crystal	symmetry	case	theory	remark	isotropic hyperfine coupling constant of ¹⁷⁷Hf [MHz]	¹⁷⁷Hf dipolar HFC A_dip (A∥ = A_iso + 2A_dip) [MHz]
monoclinic hafnium(IV) oxide	P21/c	La_{Hf}–Sc_{Hf} complex, charge -1, spin 1/2, about C1 symmetry, nucleus: Hf with 7 O at 2.01 to 2.32 Å, 2.07 Å from the atom with the most spin	hybrid DFT (HSE06)	this charge is never the stable one; the isotropic part lacks core polarization	-23.9	-0.82